DFT results

[r2SCAN] interstitial O at the coincidence interface of Al3Sc(111) with N-terminated WC-type TaN(0001), one solute atom per 0.87 nm², matched at 1:4 surface cells, rotated by 0°, TaN strained by -1.6% and -1.6% (remark: not checked against measurements; an idealized interface, with no sites tried inside the TaN; the fracture surfaces are metastable; the conductor would break within itself first): EFS^seg, bulk Al3Sc interstitial site to Al3Sc fracture surface (negative if bound) = -1.68 eV
[r2SCAN] B in an interstitial site at the commensurate Al3Sc(111)/low-quartz SiO2(0001) interface with O termination on the SiO2 side, one solute atom per 0.87 nm², matched at 3:4 surface cells, rotated by 30°, SiO2 strained by 1.7% and 1.7% (remark: not checked against measurements; an idealized interface, with no sites tried inside the SiO2; the partner has distorted; a lower structure may exist; the conductor would break within itself first; the fracture surfaces are metastable; the bare oxygen-rich face may have a lower form): EFS^seg, bulk Al3Sc interstitial site to Al3Sc fracture surface (negative if bound) = -1.24 eV